DFT results

Task: estimate the r2SCAN result for Zn$_{3}$BeAl$_{8}$O$_{16}$ (P6$_{3}$mc, No. 186).
Answer: formation energy from the elements -2.98 eV atom⁻¹

Q: What does strained cells' stresses (r2SCAN) give for HgS (mercury(II) sulfide) (C2/c, No. 15) (temperature: 600, bands: hse06, carriers: electrons, doping: 19)?
A: The input longitudinal modulus for the AMSET calculation is 32 GPa.